compound & system & functional & remark & ΔH of reaction at 298 K [kJ mol⁻¹] \\
\hline
the gas-phase ligand exchange SiH2I2 + Al(CH3)2Cl → SiHClI2 + AlH(CH3)2 & - & PW6B95-D3(BJ)//ωB97X-D3(BJ) & not checked against measurements & 83.8 \\
gas-phase formation of BBr(CH$_{3}$)$_{2}$ and Al(CH$_{3}$)$_{2}$Br from BBr$_{2}$CH$_{3}$ and Al(CH$_{3}$)$_{3}$ via ligand exchange & - & PW6B95-D3(BJ)//ωB97X-D3(BJ) & not checked against measurements & -107.9 \\
the gas-phase protolysis MoH2(EtCp)2 + N2H4 → MoH2(NH2NH)(EtCp) + EtCpH & EtCpH: 1-ethylcyclopentadiene & PW6B95-D3(BJ)//ωB97X-D3(BJ) & the same calculation in ωB97M-V missed its lab check on transition metals' reaction enthalpies & 151.1 \\
gas-phase ligand exchange MoO2(acac)2 + SiH2Cl2 → MoO2(acac)Cl + SiH2ClOC(CH3)(CHC(CH3)(O)) & acac: acetylacetonate & r2SCAN-D4//ωB97X-D3(BJ) & not checked against measurements & 30.8 \\